| Formula | System | Method | Remark | Result |
|---|---|---|---|---|
| B3 aluminum monophosphide | iodine-on-phosphorus substitution | HSE06 | a further charge may be stable | highest thermodynamically stable charge state 2 e; lowest stable charge state 0.00 e |
| 3-atom Al cluster on θ-TaN(0001) terminated by one monolayer of NH in the next N positions | - | GGA-PBEsol | an idealized termination; the same calculation in r2SCAN+rVV10 missed its lab check; reactions weren't searched for, so a lower one may exist | relative energy of the surface-bond-cleaving geometry versus the lowest-lying intact geometry -1.94 eV |